First-principles data

RbBrF2 (P63/mmc) | DFT (LDA) | V/N: 24.5 Å3/atom